Relaxed structures from a DFT study of Ru(C6H6)(chd) adsorbed on Al-terminated RuAl(100) precovered with 1.2 chd per nm²

They can include metastable forms and reference structures, such as a clean host or a free molecule. Learned potentials proposed many of the starting structures, and made any amorphous part.

A slab (Al72C24H30Ru55), relaxed in rev-vdW-DF2 with the first 72 atoms held:
181
Lattice="12.6974 0 0 0 12.6974 0 0 0 32.5" pbc="T T F"
Al 0 0 6
Al 4.233 0 6
Al 8.465 0 6
Al 2.116 2.116 6
Al 6.349 2.116 6
Al 10.581 2.116 6
Al 0 4.233 6
Al 4.233 4.233 6
Al 8.465 4.233 6
Al 2.116 6.349 6
Al 6.349 6.349 6
Al 10.581 6.349 6
Al 0 8.465 6
Al 4.233 8.465 6
Al 8.465 8.465 6
Al 2.116 10.581 6
Al 6.349 10.581 6
Al 10.581 10.581 6
Ru 2.116 0 7.496
Ru 6.349 0 7.496
Ru 10.581 0 7.496
Ru 0 2.116 7.496
Ru 4.233 2.116 7.496
Ru 8.465 2.116 7.496
Ru 2.116 4.233 7.496
Ru 6.349 4.233 7.496
Ru 10.581 4.233 7.496
Ru 0 6.349 7.496
Ru 4.233 6.349 7.496
Ru 8.465 6.349 7.496
Ru 2.116 8.465 7.496
Ru 6.349 8.465 7.496
Ru 10.581 8.465 7.496
Ru 0 10.581 7.496
Ru 4.233 10.581 7.496
Ru 8.465 10.581 7.496
Al 0 0 8.993
Al 4.233 0 8.993
Al 8.465 0 8.993
Al 2.116 2.116 8.993
Al 6.349 2.116 8.993
Al 10.581 2.116 8.993
Al 0 4.233 8.993
Al 4.233 4.233 8.993
Al 8.465 4.233 8.993
Al 2.116 6.349 8.993
Al 6.349 6.349 8.993
Al 10.581 6.349 8.993
Al 0 8.465 8.993
Al 4.233 8.465 8.993
Al 8.465 8.465 8.993
Al 2.116 10.581 8.993
Al 6.349 10.581 8.993
Al 10.581 10.581 8.993
Ru 2.116 0 10.489
Ru 6.349 0 10.489
Ru 10.581 0 10.489
Ru 0 2.116 10.489
Ru 4.233 2.116 10.489
Ru 8.465 2.116 10.489
Ru 2.116 4.233 10.489
Ru 6.349 4.233 10.489
Ru 10.581 4.233 10.489
Ru 0 6.349 10.489
Ru 4.233 6.349 10.489
Ru 8.465 6.349 10.489
Ru 2.116 8.465 10.489
Ru 6.349 8.465 10.489
Ru 10.581 8.465 10.489
Ru 0 10.581 10.489
Ru 4.233 10.581 10.489
Ru 8.465 10.581 10.489
Al 10.579 6.351 11.945
Al 8.465 8.466 11.948
Al 8.464 0.004 11.975
Al 12.69 0.016 11.967
Al 2.115 2.128 11.958
Al 6.354 2.121 11.982
Al 10.581 2.1 11.967
Al 0.009 4.228 11.98
Al 4.24 4.237 11.981
Al 8.447 4.225 11.973
Al 2.123 6.348 11.97
Al 6.342 6.33 11.973
Al 0.014 8.446 11.955
Al 4.221 8.466 11.963
Al 2.129 10.577 11.965
Al 6.348 10.59 11.988
Al 10.557 10.597 11.966
Al 4.245 12.695 11.96
Ru 12.693 10.588 13.443
Ru 4.237 2.12 13.511
Ru 8.479 2.145 13.525
Ru 12.687 2.116 13.524
Ru 10.579 4.22 13.46
Ru 0.002 6.325 13.535
Ru 8.43 6.314 13.509
Ru 4.262 6.363 13.525
Ru 2.125 8.493 13.529
Ru 6.335 8.462 13.461
Ru 10.593 8.483 13.47
Ru 4.225 10.572 13.529
Ru 2.103 12.684 13.479
Ru 10.607 12.694 13.541
Ru 2.08 4.233 13.561
Ru 6.391 4.273 13.629
Ru 8.452 10.582 13.554
Ru 6.348 12.657 13.567
Al 10.562 6.356 14.695
Al 8.468 8.443 14.701
Al 8.491 0.014 14.768
Al 2.101 2.092 14.753
Al 6.367 2.109 14.772
Al 4.226 4.25 14.77
Al 2.129 6.375 14.76
Al -0.001 8.485 14.777
Al 4.204 12.682 14.758
Al 10.596 2.128 14.861
Al 4.245 8.48 14.865
Al 2.061 10.608 14.934
Al 10.615 10.57 14.877
Al 0.024 12.666 14.931
Al 12.6 4.22 15.028
Al 8.569 4.25 15.024
Al 6.368 6.45 15.023
Al 6.331 10.477 15.036
H 10.086 6.183 16.684
H 8.273 8.017 16.708
C 0.282 12.03 16.943
C 12.151 3.898 17.038
C 5.952 10.014 17.039
C 1.32 10.854 16.956
C 11.231 2.73 17.114
C 9.197 4.196 17.087
C 6.306 7.07 17.095
C 4.796 9.07 17.098
C 11.094 10.329 17.07
C 9.862 2.899 17.205
C 4.997 7.705 17.204
C 12.083 9.223 17.173
H 11.645 1.735 17.301
H 11.717 8.202 17.319
C 0.768 9.528 17.287
H 3.791 9.459 17.297
H 9.234 2.017 17.372
H 4.128 7.058 17.364
H 1.467 8.7 17.443
H 10.069 10.091 17.383
C 11.641 11.648 17.436
H 0.669 0.211 17.485
H 0.43 3.614 17.474
C 10.084 5.387 17.485
C 7.475 7.98 17.505
H 5.641 10.985 17.468
H 8.237 4.195 17.627
H 6.323 6.103 17.622
H 2.212 11.081 17.562
H 10.907 12.448 17.592
H 12.158 5.965 17.77
H 7.991 10.063 17.84
C 11.54 5.053 17.856
C 7.094 9.42 17.888
H 9.619 5.933 18.325
H 8.027 7.52 18.343
H 11.552 4.77 18.927
H 6.777 9.408 18.949
Ru 12.276 10.424 19.001
H 10.063 9.032 19.965
C 10.991 9.468 20.356
H 10.086 11.516 20.478
C 10.974 10.892 20.61
H 11.952 7.586 20.717
C 0.648 10.525 20.847
H 1.659 10.947 20.87
C 12.249 11.463 20.874
H 12.378 12.546 20.937
H 1.306 8.517 21.241
C 11.817 8.549 21.238
C 0.491 9.186 21.556
H 11.26 8.32 22.166
H 0.61 9.326 22.647

A slab (Al72C24H30Ru55), relaxed in rev-vdW-DF2 with the first 72 atoms held:
181
Lattice="12.6974 0 0 0 12.6974 0 0 0 32.5" pbc="T T F"
Al 0 0 6
Al 4.233 0 6
Al 8.465 0 6
Al 2.116 2.116 6
Al 6.349 2.116 6
Al 10.581 2.116 6
Al 0 4.233 6
Al 4.233 4.233 6
Al 8.465 4.233 6
Al 2.116 6.349 6
Al 6.349 6.349 6
Al 10.581 6.349 6
Al 0 8.465 6
Al 4.233 8.465 6
Al 8.465 8.465 6
Al 2.116 10.581 6
Al 6.349 10.581 6
Al 10.581 10.581 6
Ru 2.116 0 7.496
Ru 6.349 0 7.496
Ru 10.581 0 7.496
Ru 0 2.116 7.496
Ru 4.233 2.116 7.496
Ru 8.465 2.116 7.496
Ru 2.116 4.233 7.496
Ru 6.349 4.233 7.496
Ru 10.581 4.233 7.496
Ru 0 6.349 7.496
Ru 4.233 6.349 7.496
Ru 8.465 6.349 7.496
Ru 2.116 8.465 7.496
Ru 6.349 8.465 7.496
Ru 10.581 8.465 7.496
Ru 0 10.581 7.496
Ru 4.233 10.581 7.496
Ru 8.465 10.581 7.496
Al 0 0 8.993
Al 4.233 0 8.993
Al 8.465 0 8.993
Al 2.116 2.116 8.993
Al 6.349 2.116 8.993
Al 10.581 2.116 8.993
Al 0 4.233 8.993
Al 4.233 4.233 8.993
Al 8.465 4.233 8.993
Al 2.116 6.349 8.993
Al 6.349 6.349 8.993
Al 10.581 6.349 8.993
Al 0 8.465 8.993
Al 4.233 8.465 8.993
Al 8.465 8.465 8.993
Al 2.116 10.581 8.993
Al 6.349 10.581 8.993
Al 10.581 10.581 8.993
Ru 2.116 0 10.489
Ru 6.349 0 10.489
Ru 10.581 0 10.489
Ru 0 2.116 10.489
Ru 4.233 2.116 10.489
Ru 8.465 2.116 10.489
Ru 2.116 4.233 10.489
Ru 6.349 4.233 10.489
Ru 10.581 4.233 10.489
Ru 0 6.349 10.489
Ru 4.233 6.349 10.489
Ru 8.465 6.349 10.489
Ru 2.116 8.465 10.489
Ru 6.349 8.465 10.489
Ru 10.581 8.465 10.489
Ru 0 10.581 10.489
Ru 4.233 10.581 10.489
Ru 8.465 10.581 10.489
Al 0.005 0.001 11.959
Al 2.108 2.106 11.972
Al 6.335 2.115 11.95
Al 10.596 2.116 11.962
Al 4.246 4.233 11.96
Al 8.458 4.245 11.971
Al 12.684 4.234 11.954
Al 10.583 6.349 11.966
Al 2.114 6.356 11.969
Al 6.354 6.35 11.959
Al 0.009 8.463 11.957
Al 4.224 8.469 11.958
Al 8.469 8.469 11.973
Al 2.123 10.579 11.972
Al 6.357 10.582 11.961
Al 10.571 10.58 11.959
Al 4.233 12.695 11.966
Al 8.465 12.688 11.971
Ru 10.557 0.007 13.509
Ru 0.012 2.107 13.527
Ru 4.197 2.13 13.509
Ru 8.472 2.119 13.462
Ru 2.124 4.232 13.467
Ru 6.359 4.239 13.52
Ru 10.544 4.22 13.514
Ru 4.208 6.341 13.504
Ru 0.033 6.359 13.534
Ru 6.355 8.469 13.51
Ru 10.587 8.468 13.52
Ru 0.008 10.579 13.502
Ru 4.233 10.579 13.529
Ru 6.382 12.691 13.528
Ru 2.12 0.03 13.571
Ru 8.468 6.318 13.575
Ru 2.12 8.422 13.575
Ru 8.469 10.624 13.591
Al 6.338 2.119 14.704
Al 12.687 4.231 14.705
Al 4.258 0.024 14.762
Al 12.675 0 14.764
Al 10.573 2.111 14.845
Al 4.225 4.237 14.842
Al 6.322 6.34 14.757
Al 10.607 6.329 14.766
Al 4.242 8.443 14.769
Al 0 8.472 14.787
Al 8.472 8.467 14.768
Al 2.111 10.576 14.776
Al 6.342 10.586 14.792
Al 10.603 10.601 14.774
Al 8.48 0.117 15.042
Al 2.103 2.206 15.007
Al 8.446 4.141 15.004
Al 2.131 6.24 15.044
H 6.542 2.655 16.671
H 0.213 3.689 16.684
C 8.815 0.606 17.047
C 9.985 1.531 17.107
C 2.193 2.802 17.077
C 8.514 3.558 17.077
C 3.647 4.844 17.114
C 2.472 5.761 17.057
C 9.809 2.9 17.197
C 3.485 3.474 17.193
H 10.989 1.131 17.29
H 4.646 5.257 17.3
H 4.371 2.852 17.352
H 10.69 3.532 17.352
C 7.324 2.676 17.482
C 0.998 3.674 17.49
H 2.761 6.726 17.517
H 9.095 12.331 17.494
H 2.214 1.84 17.614
H 8.514 4.529 17.597
H 2.878 9.496 17.636
C 1.899 9.967 17.742
H 6.753 0.608 17.799
H 0.404 5.73 17.807
C 1.785 11.38 17.841
H 2.682 12.001 17.802
C 7.666 1.226 17.871
C 1.328 5.128 17.88
H 0.811 8.073 17.877
C 0.718 9.161 17.878
C 12.14 9.764 18.045
H 11.252 9.137 18.15
C 0.511 11.988 18.054
H 0.445 0.372 18.19
C 12.041 11.178 18.178
H 0.449 3.194 18.322
H 6.768 3.153 18.308
H 11.072 11.643 18.369
H 7.961 1.229 18.938
H 1.621 5.129 18.948
Ru 0.866 10.467 19.649
H 1.24 7.943 20.894
H 3.56 8.803 21.068
C 1.424 8.994 21.145
H 1.99 12.632 21.097
H 3.925 11.085 21.177
C 1.833 11.558 21.255
C 0.285 9.751 21.582
C 0.509 11.161 21.643
C 2.804 9.286 21.706
H 11.993 9.32 21.748
C 3.045 10.804 21.776
H 12.398 11.862 21.86
H 2.904 8.823 22.706
H 3.264 11.122 22.813

A slab (Al72C24H30Ru55), relaxed in rev-vdW-DF2 with the first 72 atoms held:
181
Lattice="12.6974 0 0 0 12.6974 0 0 0 32.5" pbc="T T F"
Al 0 0 6
Al 4.233 0 6
Al 8.465 0 6
Al 2.116 2.116 6
Al 6.349 2.116 6
Al 10.581 2.116 6
Al 0 4.233 6
Al 4.233 4.233 6
Al 8.465 4.233 6
Al 2.116 6.349 6
Al 6.349 6.349 6
Al 10.581 6.349 6
Al 0 8.465 6
Al 4.233 8.465 6
Al 8.465 8.465 6
Al 2.116 10.581 6
Al 6.349 10.581 6
Al 10.581 10.581 6
Ru 2.116 0 7.496
Ru 6.349 0 7.496
Ru 10.581 0 7.496
Ru 0 2.116 7.496
Ru 4.233 2.116 7.496
Ru 8.465 2.116 7.496
Ru 2.116 4.233 7.496
Ru 6.349 4.233 7.496
Ru 10.581 4.233 7.496
Ru 0 6.349 7.496
Ru 4.233 6.349 7.496
Ru 8.465 6.349 7.496
Ru 2.116 8.465 7.496
Ru 6.349 8.465 7.496
Ru 10.581 8.465 7.496
Ru 0 10.581 7.496
Ru 4.233 10.581 7.496
Ru 8.465 10.581 7.496
Al 0 0 8.993
Al 4.233 0 8.993
Al 8.465 0 8.993
Al 2.116 2.116 8.993
Al 6.349 2.116 8.993
Al 10.581 2.116 8.993
Al 0 4.233 8.993
Al 4.233 4.233 8.993
Al 8.465 4.233 8.993
Al 2.116 6.349 8.993
Al 6.349 6.349 8.993
Al 10.581 6.349 8.993
Al 0 8.465 8.993
Al 4.233 8.465 8.993
Al 8.465 8.465 8.993
Al 2.116 10.581 8.993
Al 6.349 10.581 8.993
Al 10.581 10.581 8.993
Ru 2.116 0 10.489
Ru 6.349 0 10.489
Ru 10.581 0 10.489
Ru 0 2.116 10.489
Ru 4.233 2.116 10.489
Ru 8.465 2.116 10.489
Ru 2.116 4.233 10.489
Ru 6.349 4.233 10.489
Ru 10.581 4.233 10.489
Ru 0 6.349 10.489
Ru 4.233 6.349 10.489
Ru 8.465 6.349 10.489
Ru 2.116 8.465 10.489
Ru 6.349 8.465 10.489
Ru 10.581 8.465 10.489
Ru 0 10.581 10.489
Ru 4.233 10.581 10.489
Ru 8.465 10.581 10.489
Al 4.224 8.452 11.947
Al 4.238 0.012 11.959
Al 8.469 0.002 11.977
Al 2.117 2.117 11.955
Al 6.35 2.099 11.961
Al 10.577 2.119 11.978
Al 4.219 4.223 11.961
Al 8.481 4.227 11.971
Al 12.686 4.238 11.974
Al 10.588 6.334 11.973
Al 2.112 6.353 11.966
Al 6.355 6.358 11.965
Al 0.008 8.47 11.963
Al 8.461 8.477 11.951
Al 2.108 10.578 11.969
Al 6.371 10.583 11.982
Al 10.583 10.593 11.999
Al 12.685 12.691 11.963
Ru 4.235 2.113 13.525
Ru 8.46 2.147 13.526
Ru 12.692 2.119 13.509
Ru 2.132 4.23 13.539
Ru 6.342 4.237 13.452
Ru 4.254 6.318 13.508
Ru 8.484 6.33 13.489
Ru 12.671 6.366 13.524
Ru 2.095 8.501 13.531
Ru 6.344 8.467 13.496
Ru 10.593 8.467 13.457
Ru 0.027 10.573 13.548
Ru 4.237 10.588 13.455
Ru 2.126 12.67 13.494
Ru 6.334 12.677 13.532
Ru 10.548 4.274 13.61
Ru 8.463 10.59 13.572
Ru 10.583 12.658 13.571
Al 2.12 2.087 14.746
Al 2.123 6.374 14.736
Al 8.465 8.447 14.711
Al 4.224 8.458 14.702
Al 8.443 0.018 14.783
Al 6.343 2.133 14.782
Al 10.57 2.114 14.773
Al 0 4.253 14.771
Al 0.025 12.683 14.768
Al 4.283 4.22 14.905
Al 6.386 6.343 14.895
Al 12.675 8.476 14.873
Al 4.223 12.673 14.855
Al 8.38 4.28 14.971
Al 10.553 6.447 15.007
Al 6.28 10.547 14.983
Al 10.599 10.479 15.037
Al 2.216 10.591 15.026
H 8.662 7.99 16.695
H 4.764 8.6 16.659
C 6.616 5.775 16.934
C 7.622 4.574 16.974
C 10.964 10 17.041
C 2.734 10.923 17.033
C 4.676 4.148 17.104
C 10.63 7.052 17.077
C 12.124 9.064 17.098
C 5.685 10.567 17.07
C 3.687 12.076 17.094
C 11.934 7.696 17.189
C 5.052 11.867 17.201
H 3.302 0.381 17.318
C 5.636 3.031 17.294
C 7.028 3.272 17.338
H 0.113 7.057 17.345
H 0.431 9.457 17.29
H 5.708 0.031 17.365
H 3.65 3.962 17.449
C 5.256 5.471 17.404
H 7.013 6.675 17.422
H 5.235 2.033 17.482
H 7.701 2.428 17.522
H 4.556 6.309 17.509
C 9.456 7.952 17.494
C 4.784 9.389 17.463
H 11.268 10.97 17.477
H 1.784 11.238 17.506
H 8.522 4.788 17.572
H 10.622 6.084 17.604
H 6.66 10.543 17.58
H 2.708 8.851 17.772
C 3.338 9.756 17.848
H 8.915 10.025 17.823
C 9.82 9.396 17.881
H 8.904 7.482 18.328
H 5.248 8.827 18.295
H 10.131 9.387 18.943
H 3.344 10.043 18.917
Ru 5.953 4.376 19.023
H 3.926 2.937 20.308
H 3.768 5.463 20.488
C 4.833 3.493 20.576
C 4.711 4.93 20.64
H 8.085 5.262 20.644
C 5.948 5.63 20.741
H 5.992 6.72 20.669
C 7.111 4.771 20.758
H 5.96 1.753 21.128
H 7.957 2.893 21.371
C 5.779 2.768 21.518
C 7.111 3.539 21.652
H 5.296 2.636 22.505
H 7.286 3.838 22.702

A slab (Al72C24H30Ru55), relaxed in rev-vdW-DF2 with the first 72 atoms held:
181
Lattice="12.6974 0 0 0 12.6974 0 0 0 32.5" pbc="T T F"
Al 0 0 6
Al 4.233 0 6
Al 8.465 0 6
Al 2.116 2.116 6
Al 6.349 2.116 6
Al 10.581 2.116 6
Al 0 4.233 6
Al 4.233 4.233 6
Al 8.465 4.233 6
Al 2.116 6.349 6
Al 6.349 6.349 6
Al 10.581 6.349 6
Al 0 8.465 6
Al 4.233 8.465 6
Al 8.465 8.465 6
Al 2.116 10.581 6
Al 6.349 10.581 6
Al 10.581 10.581 6
Ru 2.116 0 7.496
Ru 6.349 0 7.496
Ru 10.581 0 7.496
Ru 0 2.116 7.496
Ru 4.233 2.116 7.496
Ru 8.465 2.116 7.496
Ru 2.116 4.233 7.496
Ru 6.349 4.233 7.496
Ru 10.581 4.233 7.496
Ru 0 6.349 7.496
Ru 4.233 6.349 7.496
Ru 8.465 6.349 7.496
Ru 2.116 8.465 7.496
Ru 6.349 8.465 7.496
Ru 10.581 8.465 7.496
Ru 0 10.581 7.496
Ru 4.233 10.581 7.496
Ru 8.465 10.581 7.496
Al 0 0 8.993
Al 4.233 0 8.993
Al 8.465 0 8.993
Al 2.116 2.116 8.993
Al 6.349 2.116 8.993
Al 10.581 2.116 8.993
Al 0 4.233 8.993
Al 4.233 4.233 8.993
Al 8.465 4.233 8.993
Al 2.116 6.349 8.993
Al 6.349 6.349 8.993
Al 10.581 6.349 8.993
Al 0 8.465 8.993
Al 4.233 8.465 8.993
Al 8.465 8.465 8.993
Al 2.116 10.581 8.993
Al 6.349 10.581 8.993
Al 10.581 10.581 8.993
Ru 2.116 0 10.489
Ru 6.349 0 10.489
Ru 10.581 0 10.489
Ru 0 2.116 10.489
Ru 4.233 2.116 10.489
Ru 8.465 2.116 10.489
Ru 2.116 4.233 10.489
Ru 6.349 4.233 10.489
Ru 10.581 4.233 10.489
Ru 0 6.349 10.489
Ru 4.233 6.349 10.489
Ru 8.465 6.349 10.489
Ru 2.116 8.465 10.489
Ru 6.349 8.465 10.489
Ru 10.581 8.465 10.489
Ru 0 10.581 10.489
Ru 4.233 10.581 10.489
Ru 8.465 10.581 10.489
Al 6.355 2.115 11.947
Al 8.461 4.232 11.944
Al -0.001 0.004 11.97
Al 4.224 0.001 11.954
Al 2.108 2.119 11.978
Al 10.582 2.105 11.973
Al 0.018 4.229 11.968
Al 4.214 4.238 11.961
Al 2.114 6.339 11.98
Al 6.35 6.354 11.958
Al 10.588 6.355 11.978
Al 4.243 8.463 11.959
Al 8.467 8.467 11.961
Al 12.681 8.465 11.957
Al 2.115 10.591 11.968
Al 6.346 10.578 11.952
Al 10.591 10.58 11.978
Al 8.477 12.695 11.955
Ru 6.352 0.002 13.5
Ru 4.236 2.119 13.514
Ru 8.481 2.109 13.527
Ru 12.673 2.131 13.534
Ru 6.339 4.23 13.491
Ru 10.591 4.227 13.465
Ru 0.001 6.334 13.518
Ru 4.212 6.36 13.531
Ru 8.493 6.353 13.528
Ru 2.126 8.471 13.46
Ru 6.339 8.47 13.526
Ru 0.032 10.585 13.536
Ru 4.211 10.577 13.513
Ru 8.468 10.583 13.523
Ru 10.583 0.035 13.567
Ru 2.103 4.276 13.582
Ru 10.57 8.423 13.566
Ru 2.118 12.658 13.558
Al 2.107 2.117 14.748
Al 8.473 4.237 14.711
Al 6.351 6.342 14.741
Al 0.018 8.449 14.725
Al 0.006 0.013 14.789
Al 8.46 0.005 14.78
Al 6.356 2.121 14.764
Al 4.228 4.242 14.78
Al 4.206 8.473 14.848
Al 8.45 8.46 14.787
Al 6.329 10.589 14.75
Al 10.605 10.574 14.755
Al 4.239 12.692 14.762
Al 12.669 4.251 14.873
Al 10.57 2.204 15.008
Al 10.604 6.245 15.033
Al 2.103 6.451 15.003
Al 2.13 10.491 15.034
H 8.625 3.625 16.669
H 0.235 7.971 16.713
C 10.617 2.781 17.08
C 12.053 4.835 17.129
C 10.875 5.743 17.053
C 2.234 7.096 17.072
C 3.666 9.158 17.111
C 2.485 10.057 17.052
C 11.901 3.463 17.208
C 3.523 7.785 17.174
H 0.35 5.253 17.314
H 4.424 7.18 17.326
H 4.665 9.58 17.27
H 0.095 2.843 17.357
C 9.41 3.642 17.478
H 11.133 6.708 17.523
C 1.037 7.964 17.503
H 2.755 11.04 17.482
H 7.024 1.632 17.647
H 10.631 1.812 17.605
H 6.544 4.111 17.576
H 2.269 6.148 17.636
C 5.999 2 17.716
C 5.727 3.397 17.695
H 8.791 5.707 17.741
C 9.714 5.106 17.847
H 0.427 10.019 17.815
C 4.394 3.879 17.864
H 4.209 4.954 17.91
C 1.353 9.421 17.885
C 4.916 1.091 17.964
H 5.127 0.023 18.058
C 3.584 1.56 18.11
C 3.33 2.96 18.114
H 2.775 0.851 18.302
H 8.87 3.167 18.317
H 2.319 3.337 18.288
H 0.506 7.481 18.342
H 9.977 5.128 18.922
H 1.655 9.429 18.95
Ru 4.956 2.585 19.595
H 5.992 4.978 20.699
H 8.023 3.571 20.898
C 5.908 3.927 21.002
H 5.518 0.268 21.143
H 7.787 1.276 21.078
C 5.649 1.352 21.244
C 4.624 3.512 21.497
C 4.485 2.097 21.631
C 7.181 3.317 21.562
C 7.032 1.791 21.692
H 3.783 4.191 21.657
H 3.53 1.636 21.894
H 7.415 3.777 22.541
H 7.207 1.465 22.734

A slab (Al72C24H30Ru55), relaxed in rev-vdW-DF2 with the first 72 atoms held:
181
Lattice="12.6974 0 0 0 12.6974 0 0 0 32.5" pbc="T T F"
Al 0 0 6
Al 4.233 0 6
Al 8.465 0 6
Al 2.116 2.116 6
Al 6.349 2.116 6
Al 10.581 2.116 6
Al 0 4.233 6
Al 4.233 4.233 6
Al 8.465 4.233 6
Al 2.116 6.349 6
Al 6.349 6.349 6
Al 10.581 6.349 6
Al 0 8.465 6
Al 4.233 8.465 6
Al 8.465 8.465 6
Al 2.116 10.581 6
Al 6.349 10.581 6
Al 10.581 10.581 6
Ru 2.116 0 7.496
Ru 6.349 0 7.496
Ru 10.581 0 7.496
Ru 0 2.116 7.496
Ru 4.233 2.116 7.496
Ru 8.465 2.116 7.496
Ru 2.116 4.233 7.496
Ru 6.349 4.233 7.496
Ru 10.581 4.233 7.496
Ru 0 6.349 7.496
Ru 4.233 6.349 7.496
Ru 8.465 6.349 7.496
Ru 2.116 8.465 7.496
Ru 6.349 8.465 7.496
Ru 10.581 8.465 7.496
Ru 0 10.581 7.496
Ru 4.233 10.581 7.496
Ru 8.465 10.581 7.496
Al 0 0 8.993
Al 4.233 0 8.993
Al 8.465 0 8.993
Al 2.116 2.116 8.993
Al 6.349 2.116 8.993
Al 10.581 2.116 8.993
Al 0 4.233 8.993
Al 4.233 4.233 8.993
Al 8.465 4.233 8.993
Al 2.116 6.349 8.993
Al 6.349 6.349 8.993
Al 10.581 6.349 8.993
Al 0 8.465 8.993
Al 4.233 8.465 8.993
Al 8.465 8.465 8.993
Al 2.116 10.581 8.993
Al 6.349 10.581 8.993
Al 10.581 10.581 8.993
Ru 2.116 0 10.489
Ru 6.349 0 10.489
Ru 10.581 0 10.489
Ru 0 2.116 10.489
Ru 4.233 2.116 10.489
Ru 8.465 2.116 10.489
Ru 2.116 4.233 10.489
Ru 6.349 4.233 10.489
Ru 10.581 4.233 10.489
Ru 0 6.349 10.489
Ru 4.233 6.349 10.489
Ru 8.465 6.349 10.489
Ru 2.116 8.465 10.489
Ru 6.349 8.465 10.489
Ru 10.581 8.465 10.489
Ru 0 10.581 10.489
Ru 4.233 10.581 10.489
Ru 8.465 10.581 10.489
Al 4.234 0 11.966
Al 2.109 2.104 11.971
Al 6.335 2.115 11.954
Al 10.594 2.115 11.96
Al 4.248 4.233 11.962
Al 8.457 4.243 11.972
Al 12.684 4.234 11.95
Al 6.353 6.348 11.959
Al 2.116 6.359 11.971
Al 10.582 6.351 11.966
Al 0.009 8.465 11.961
Al 4.221 8.467 11.958
Al 8.472 8.468 11.971
Al 2.12 10.578 11.973
Al 6.358 10.584 11.956
Al 10.573 10.578 11.959
Al 0.005 12.696 11.96
Al 8.462 12.691 11.97
Ru 10.555 0.008 13.506
Ru 0.01 2.11 13.521
Ru 4.195 2.129 13.514
Ru 8.473 2.117 13.467
Ru 2.124 4.23 13.462
Ru 6.361 4.242 13.526
Ru 10.546 4.219 13.508
Ru 4.208 6.342 13.508
Ru 0.033 6.355 13.529
Ru 6.355 8.468 13.499
Ru 10.582 8.468 13.529
Ru 0.006 10.578 13.511
Ru 4.238 10.579 13.52
Ru 6.381 12.687 13.536
Ru 2.119 0.031 13.574
Ru 8.469 6.319 13.57
Ru 2.12 8.422 13.591
Ru 8.468 10.626 13.575
Al 6.338 2.118 14.705
Al 12.687 4.231 14.704
Al 4.258 0.02 14.766
Al 12.67 0.009 14.758
Al 10.573 2.113 14.842
Al 4.225 4.238 14.844
Al 10.606 6.325 14.762
Al 6.326 6.35 14.761
Al 4.255 8.446 14.773
Al 8.457 8.47 14.772
Al 12.691 8.461 14.792
Al 2.124 10.579 14.768
Al 6.349 10.574 14.789
Al 10.59 10.603 14.771
Al 8.477 0.112 15.047
Al 2.098 2.208 15.004
Al 8.453 4.146 15.005
Al 2.132 6.231 15.043
H 6.563 2.682 16.681
H 0.199 3.697 16.672
C 2.472 5.741 17.047
C 8.808 0.596 17.062
C 9.989 1.506 17.118
C 2.168 2.79 17.077
C 8.547 3.558 17.073
C 3.642 4.815 17.105
C 9.836 2.877 17.191
C 3.465 3.446 17.196
H 10.985 1.088 17.303
H 10.725 3.494 17.349
H 4.647 5.213 17.289
H 4.345 2.813 17.351
C 7.347 2.695 17.489
C 0.981 3.673 17.483
H 2.753 6.714 17.493
H 9.089 12.33 17.53
H 2.168 1.819 17.597
H 8.575 4.522 17.608
H 9.045 9.844 17.619
C 8.112 9.29 17.73
H 6.738 0.646 17.811
H 0.413 5.741 17.805
H 9.069 7.333 17.814
C 8.121 7.876 17.837
C 6.865 9.996 17.84
H 6.866 11.088 17.834
C 7.667 1.241 17.883
C 1.325 5.122 17.873
C 5.644 9.287 18.012
C 6.898 7.166 18.062
C 5.663 7.871 18.147
H 4.704 9.837 18.098
H 6.924 6.084 18.211
H 0.423 3.196 18.309
H 6.8 3.181 18.318
H 4.736 7.326 18.337
H 1.623 5.117 18.94
H 7.959 1.238 18.951
Ru 7.107 8.727 19.631
H 7.518 11.276 20.816
C 7.674 10.228 21.098
H 9.814 10.377 21.065
H 8.16 6.579 21.156
H 10.127 8.09 21.221
C 8.024 7.659 21.283
C 6.51 9.508 21.532
C 6.703 8.096 21.636
C 9.035 9.921 21.696
H 5.527 9.965 21.668
C 9.245 8.4 21.802
H 5.876 7.417 21.857
H 9.123 10.402 22.689
H 9.446 8.1 22.848
